crystal & space group & case & theory & result \\
\hline
rhombohedral Ge1 N4 Si2 & R3m & N-site C (site 4 of 4), on 1 of 16 sublattice sites & GGA-PBE & a-axis lattice constant 5.623 angstrom; c-axis lattice parameter 13.97 angstrom; avg. dopant–NN distance (4 neighbors) 1.945 angstrom; ΔV$_{atom}$/V$_{atom}$ 1.041 % \\
triclinic ordered Ge$_{0.125}$Si$_{0.875}$ & P1 & Si-site Co (site 3 of 7), on 1 of 28 sublattice sites & GGA-PBEsol & a-axis lattice constant 3.880 angstrom; b-axis lattice constant 6.630 angstrom; c-axis lattice parameter 6.650 angstrom; avg. dopant–NN distance (4 neighbors) 2.197 angstrom; ΔV$_{atom}$/V$_{atom}$ -1.517 % \\
Mo3 Ti2 & - & (100) surface slab, thickness ≈ 13 Å, indexed as {211} in the underlying cubic cell & GGA-PBEsol & a-axis lattice constant 2.762 angstrom; b-axis lattice constant 4.417 angstrom; mean NN distance 2.579 angstrom; vertical distance between the top and bottom atoms 11.07 angstrom \\
Ca$_{2}$N (dicalcium nitride) & - & (11-20) surface slab, thickness t ≈ 9 Å & GGA-PBE & a-axis lattice constant 6.251 angstrom; b-axis lattice constant 6.749 angstrom; mean NN distance 2.284 angstrom; vertical distance between the top and bottom atoms 7.132 angstrom \\